At the PBEsol level, ordered Zn0.5Cd0.5Se0.25S0.75 (space group P1) shows a transverse acoustic velocity vT in polycrystalline form of 2.115 km s⁻¹ and a Debye temperature from elastic constants of 253.0 K.